Computed values

Q: What does DD-RSH-CAM give for the point defect Rh_Ti in tetragonal BaTiO3 (P4mm) (remark: the perfect host is probably unstable at 0 K)?
A: The distance between Rh and its nearest neighbor O in the -1 charge state is 2.04 Å, the Rh off-site displacement, q = -1 is 0.14 Å, the distance between Rh and its nearest neighbor O in the -2 charge state is 2.09 Å, the Rh off-site displacement, q = -2 is 0.13 Å, the distance between Rh and its nearest neighbor O in the -3 charge state is 2.23 Å and the Rh off-site displacement, q = -3 is 0.12 Å.

Q: What does DD-RSH-CAM give for Rh on Zn's site in ZnInGaO4 (R3m)?
A: The distance between Rh and its nearest neighbor O in the 0 charge state is 2.08 Å and the Rh off-site displacement, q = 0 is 0.24 Å.

Q: What does HSE give for the point defect Rh_In in bixbyite In2O3 (on the 8a site with 6 O neighbours at a mean 2.18 Å)?
A: The distance between Rh and its nearest neighbor O in the 0 charge state is 2.07 Å and the Rh off-site displacement, q = 0 is 0.00 Å.

Q: What does HSE give for Rh on Si's site in Si2ON2 (Cmc21)?
A: The distance between Rh and its nearest neighbor O in the -2 charge state is 1.99 Å, the Rh off-site displacement, q = -2 is 0.50 Å, the distance between Rh and its nearest neighbor N in the -3 charge state is 2.03 Å, the Rh off-site displacement, q = -3 is 0.67 Å, the distance between Rh and its nearest neighbor N in the -4 charge state is 2.08 Å and the Rh off-site displacement, q = -4 is 0.73 Å.

Task: estimate the r²SCAN result for the point defect Rh_La in hexagonal La2O3 (remark: this charge state isn't settled).
Answer: distance between Rh and its nearest neighbor O in the +6 charge state 1.91 Å and Rh off-site displacement, q = +6 0.56 Å

Q: What does DD-RSH-CAM give for Rh on Hf's site in monoclinic HfO2 (P21/c)?
A: The distance between Rh and its nearest neighbor O in the +3 charge state is 1.84 Å, the Rh off-site displacement, q = +3 is 0.42 Å, the distance between Rh and its nearest neighbor O in the +1 charge state is 1.91 Å, the Rh off-site displacement, q = +1 is 0.26 Å, the distance between Rh and its nearest neighbor O in the 0 charge state is 1.91 Å and the Rh off-site displacement, q = 0 is 0.22 Å.